| Formula | Space group | System | Method | Remark | Result |
|---|---|---|---|---|---|
| monoclinic hafnium oxide | P2_1/c, No. 14 | S(O)–Si(Hf) complex, charge +1, spin 1/2, on the O site with 4 Hf at a mean 2.20 Å, about C1 symmetry, nucleus: O with 3 Hf at 2.12 to 2.19 Å and 1 S at 2.35 Å, 2.35 Å from the atom with the most spin | r2SCAN on HSE06 geometries | this charge is never the stable one; in a test radical the isotropic part was over 25% off the all-electron value | isotropic ¹⁷O hyperfine constant A_iso -95.2 MHz; ¹⁷O dipolar hyperfine coupling T (A∥ = a_iso + 2T) -57.0 MHz |
| monoclinic zirconia | - | Cl(O)–O(i) complex, charge -2, spin 1/2, on the O site with 3 Zr at a mean 2.09 Å, about C1 symmetry, nucleus: O with 4 Zr at 2.12 to 2.28 Å, 2.12 Å from the atom with the most spin | PBEsol on HSE06 geometries | - | isotropic ¹⁷O hyperfine constant A_iso 1.92 MHz; ¹⁷O dipolar hyperfine coupling T (A∥ = a_iso + 2T) -5.31 MHz; e²qQ/h for ¹⁷O -0.34 MHz; spin-up minus spin-down electron count in the atom's Voronoi cell 0.058 electrons |
| alpha-alumina | R-3c, No. 167 | vanadium incorporated on the Al sublattice, charge +1, spin 1/2, about C1 symmetry, nucleus: O with 1 V at 1.80 Å and 3 Al at 1.91 to 2.07 Å, 1.8 Å from the atom with the most spin | HSE | - | isotropic ¹⁷O hyperfine constant A_iso 5.39 MHz; ¹⁷O dipolar hyperfine coupling T (A∥ = a_iso + 2T) 1.03 MHz; e²qQ/h for ¹⁷O 1.80 MHz; asymmetry parameter η 0.75; spin-up minus spin-down electron count in the atom's Voronoi cell -0.025 electrons; local s-channel spin population (PAW-sphere projection) -0.001 electrons |